Calculated properties

Formula, Symmetry, Theory, Remark, Result, experimental value
intermetallic BaPdAl3, #107, DFT (PBEsol), -, D_calc 4.95 g/cm^3; DOS at the Fermi level 0.53 per eV per atom, -
strontium zinc nitride (Sr2ZnN2), #139, r2SCAN+rVV10, -, pressure coefficient of the mean refractive index 5.42 10⁻³ per GPa; stress-optical constant C_max 18.64 per TPa; maximum acousto-optic figure of merit M2 for longitudinal waves 24.18 10⁻¹⁵ s³/kg; maximum n⁷p²/(ρv) for Brillouin scattering 142 10⁻⁹ m² s/kg, -
barium mercury oxide (BaHgO2), #166, DFT (r2SCAN), without LO-TO splitting, highest-frequency Γ mode without LO–TO splitting 643 1/cm, -
lutetium copper selenide (LuCuSe2), #156, r2SCAN+rVV10, -, bulk modulus 75 GPa, -
cinnabar-type HgSe, P3221, an optimally tuned hybrid with spin-orbit coupling, -, calculated energy gap 1.5 eV, HgSe (F-43m): band gap = 0.0 eV (zero-gap material)
ordered Sr0.5Ca0.5As, #189, r2SCAN+rVV10, -, static dielectric constant 12, -
Li2BC, #160, r2SCAN+rVV10, -, plasma energy (minimum over polarisation directions) 2.74 eV; α_sol (flat surface) 39 %; localised surface plasmon Q factor (−ε1/ε2) for 633 nm light 5.24; spectral reflectance at 633 nm 66 %, -
GeSbAsO6, P312, r2SCAN+rVV10, -, total magnetic moment per atom 0.0 μB/atom, -